* Mg on the Al site of an amorphous Al₂O₃ film stacked between Mo(110) electrodes, at interface 1, 2.9 Å from the electrode's outer plane, bonded to 4 O, 8.9×10¹³ per cm²: LAK (remark: one site in one model; includes another atom's leaving its site; includes a wider rearrangement of the stack; not checked against measurements) formation energy at the electrode's Fermi level (against hcp Mg and fcc Al) 0.17 eV
* gas-phase reaction AsH2Et → AsH2 + Et: a collision-limit estimate on ωB97M(2)//PBE0-D3(BJ) (remark: not checked against measurements) log10 of an upper bound on the high-pressure rate constant in s⁻¹ (200 °C) -9.6, log10 of an upper bound on the high-pressure rate constant in s⁻¹ (300 °C) -4.6, log10 of an upper bound on the high-pressure rate constant in s⁻¹ (400 °C) -1.1
* a-InGaZnO₄ obtained at a quenching rate of 270 K ps⁻¹, O atom (bonded to 1 In and 2 Ga; 2.64 Å from the defect) at an O vacancy (charge 0; the missing O was bonded to 2 In and 1 Ga; nearest metals Ga at 1.7 Å, In at 2.0 Å, In at 2.5 Å, Zn at 2.9 Å and In at 3.0 Å): r²SCAN (remark: such values missed their lab check; a learned potential made the glass) quadrupole coupling C_Q of ¹⁷O 5.01 MHz, field-gradient asymmetry η 0.42
* the gas-phase dissociative electron attachment e⁻ + GeF4(SMe2) → GeF3(SMe2)⁻ (as loosely held pieces) + F: ωB97M-V//ωB97X-D3(BJ) (remark: not checked against measurements) thermochemical threshold energy at 0 K 1.45 eV
* Si₀.₅Ge₀.₅(100)-(2×1):H (one H bonded to each dimer atom), band of the bend of GeH bonded to Ge and two Si (mixed with the bend of GeH bonded to three Si; 2 modes per cell) at the reacting site before the step Si-H* + MoO2Cl2 → Si-MoO2Cl* + HCl, cell covering 1.2 square nanometres: r2SCAN+rVV10 (remark: one random arrangement of the alloy) share of the named motion in the band 74 %
* a-Al₂O₃ (7.2 OH/nm²), reaction [C2H5O]* + Mo(cht)(CO)3 → [C2H5O]Mo(cht)(CO)2* + CO (Mo(cht)(CO)3 = tricarbonyl(cycloheptatriene)molybdenum) at a full inhibitor layer of ethanol (bound by EtOH + OH* → C2H5O* + H2O; 5.4 per nm²), less one molecule per cell,, A = 1.11 nm², P = 10 Pa: transition-state theory on HSE06-D3(BJ)//r2SCAN+rVV10 (remark: not checked against measurements; a spectator ligand has slipped on or left its metal; from a constrained structure, not a true saddle; one patch of a glass that a learned potential made; the slab has a lower form; with estimated vibrations) Arrhenius activation energy of the reaction from the adsorbed state (250 °C) 1.39 eV, log10 of the rate constant of the reaction from the adsorbed state in s⁻¹ (250 °C) -0.3, log10 of the reverse rate constant in s⁻¹ (250 °C) 10.6, log10 of the reaction probability per collision (250 °C) -10.8
* C dangling bond back-bonded to three Si atoms near the SiO₂/4H-SiC(112̄0) interface, depth 0.9 Å in 4H-SiC, interface 2: HSE (remark: one site in one model; this method failed its lab check) transition level above valence band of 4H-SiC (0/-1) 1.94 eV
* clean (100) surface of TiN, reaction HfCl4 → HfCl3* + Cl* at a full inhibitor layer of 3-hexyne (bound by hexyne → C6H9* + ½ H2; 2.8 per nm²), less one molecule per cell,, A = 1.78 nm², P = 10 Pa: transition-state theory on rev-vdW-DF2//r2SCAN+rVV10 (remark: not checked against measurements; its electronic state is in doubt; with estimated vibrations) Arrhenius activation energy of the reaction from the adsorbed state (250 °C) 0.92 eV, log10 of the rate constant of the reaction from the adsorbed state in s⁻¹ (250 °C) 4.2, log10 of the reverse rate constant in s⁻¹ (250 °C) 11.6, log10 of the forward rate per site in s⁻¹, ignoring the reverse reaction (250 °C) 3.9